First-principles data

compound & space group & system & theory & remark & result \\
\hline
BaFe(SO4)2 & P-1, triclinic & - & r2SCAN+U & - & modulus of rigidity (G) 29 GPa; E 71 GPa \\
Zr6Pd2Ag & I4/mmm, tetragonal & - & r2SCAN & - & calculated density 7.83 g/cc; E_coh 5.39 eV per atom; N(EF) 0.533 per eV per atom \\
beta-MgPd3 & Pm-3m & - & r2SCAN & - & volume 15.2 Å³/atom \\
CaAgSnSbO6 & R-3, rhombohedral & - & r2SCAN & - & volume 13.6 Å³/atom \\
RbSr3Cu11AuO16 & Imm2, orthorhombic & - & r2SCANh & - & formation energy per atom -1.20 eV per atom \\
Y2O2(CO3) & Cmcm, orthorhombic & (111) surface plane & r2SCAN+rVV10 & - & depth of the valence band maximum below the vacuum level in semilocal DFT 6.16 eV; χ (semilocal DFT) 1.38 eV \\
Ni7Pt2 & C2/m, monoclinic & - & r2SCAN & - & compression modulus 216 GPa \\
Cs2Rb3Sr2Ta2O8F3 & C2, monoclinic & - & r2SCAN & - & net magnetic moment μ 0.00 Bohr magnetons per atom \\
Hf3TeSe5 & P31m, trigonal & - & r2SCAN+rVV10 & - & modulus of rigidity (G) 23 GPa; E 56 GPa \\
YCo4B2C(101) & Cmmm, orthorhombic & - & r2SCAN & - & electron work function 4.12 eV \\
RbHf5N6 & P63/mmc, hexagonal & - & r2SCAN & - & Wulff area fraction of the main facet family 75 %; flatness of the crystal's equilibrium form 5.69; elongation of the Wulff polyhedron 1 \\
Sc7HfAg4Ga4(100) & P-43m, cubic & - & r2SCAN & - & surface energy γ 1.66 J m⁻² \\
ScAlO3 & C2/m, monoclinic & - & r2SCAN & - & theoretical direct band gap 4.98 eV \\
Ga7RhO11F2 & C2/m & - & r2SCAN+rVV10 & - & formation energy per atom -2.06 eV per atom \\
ordered GeTe0.5S1.5 & I-4, tetragonal & - & r2SCAN & - & net magnetic moment μ 0.00 Bohr magnetons per atom \\
AgPd2GaSe4 & Pmmn, orthorhombic & - & r2SCAN & - & calculated density 6.94 g/cc; formation energy with respect to competing phases 79 meV atom⁻¹; E_coh 3.39 eV per atom \\
Sr5Mg24Ge18 & Cmmm, orthorhombic & - & LDA & - & calculated density 3.75 g/cc; formation energy with respect to competing phases 29 meV atom⁻¹; N(EF) 0.23 per eV per atom \\
Ta4Si3O16 & I-43m, cubic & - & r2SCAN & - & calculated density 6.69 g/cc; formation energy with respect to competing phases 60 meV atom⁻¹; E_coh 6.97 eV per atom \\
orthorhombic Ba2SiO4 & Pnma & - & r2SCAN+U ΔSCF, scaled to measurement & - & estimated position of the lowest-energy 4f–5d absorption of trivalent cerium 3.79 eV \\
ZnTiN2 & Pm & - & HSE06 & - & theoretical direct band gap 2.75 eV \\
K2Lu2HfO6 & C2/m, monoclinic & - & r2SCAN & - & calculated density 6.56 g/cc; formation energy with respect to competing phases 25 meV atom⁻¹; E_coh 6.30 eV per atom \\
SrCu3O4(001) & Cmmm, orthorhombic & - & r2SCAN & may be polar & surface energy γ 0.94 J m⁻² \\
SrTh3Al8 & Pmmn & - & r2SCAN & - & modulus of rigidity (G) 50 GPa; E 120 GPa \\
TcIn15Al16Sb31Se & Cm, monoclinic & - & r2SCAN+rVV10 & - & modulus of rigidity (G) 26 GPa; E 66 GPa \\